Computed values

Within transition-state theory on optB88-vdW//r²SCAN+rVV10, the reaction HfI4 → HfI3* + I* at a full inhibitor layer of trimethoxy(propyl)silane (bound by Si(nPr)(OMe)3 → SiC5H13O2* + CH2O* + ½ H2; 2.0 per nm²) on bare W(110) surface (at a gas pressure of 10 Pa, in a 1.48 nm² simulation cell) (remark: not checked against measurements; from a constrained structure, not a true saddle; the inhibitors move aside, over an unknown barrier; the product can fall back, so it assumes a further step that takes 1 s; with estimated vibrations) is found to have a base-10 logarithm of the per-site net rate in s⁻¹ at 150 °C, assuming no competing reactions of -1.5, a base-10 logarithm of the per-site net rate in s⁻¹ at 250 °C, assuming no competing reactions of -4.0 and a base-10 logarithm of the per-site net rate in s⁻¹ at 350 °C, assuming no competing reactions of -5.6.
Bi_Si in α-quartz silica (total magnetic moment 0 μB for q = +1 and 1 μB for q = 0) was studied in DFT (r2SCAN) (remark: such barriers missed their lab check, and real ones can be far lower), where its classical hole trapping barrier from configuration-coordinate potential energy curves, defect charge 0 before capture equals 0.00 eV and its hole capture barrier from Marcus theory (initial charge state 0) equals 0.00 eV.
An O atom (bonded to 2 In and 1 Zn; 2.84 Å from the defect) at an O vacancy holding one H (charge +1; as H on metal; the missing O was bonded to 1 In, 1 Ga and 2 Zn; nearest metals Ga at 1.9 Å, Zn at 2.0 Å, In at 2.3 Å, Zn at 2.6 Å and Ga at 3.5 Å) in low-density amorphous InGaZnO₄ (5.53 g/cm³) was studied in HSE06 on r²SCAN geometries (remark: such values missed their lab check; a learned potential made the glass), where its electric quadrupole coupling constant C_Q of the O-17 nucleus equals 5.62 MHz.
Se_O in o-hafnium oxide in Pca2₁, no. 29 (Wyckoff 4a site, coordinated by 3 Hf and 1 O, mean neighbour distance 2.21 Å) was studied in r²SCAN with HSE06 band edges (remark: the host's gap may be too narrow; the carriers probably lie mostly on the host's atoms), where its (2+/0) level relative to the valence band maximum equals 2.02 eV and its (2+/0) level's depth below the conduction band minimum equals 4.07 eV.